When Ni3Pd (space group I4/mmm) is calculated with DFT-r2SCAN (remark: without LO-TO splitting), the highest-frequency Γ mode without LO–TO splitting is 271 1/cm.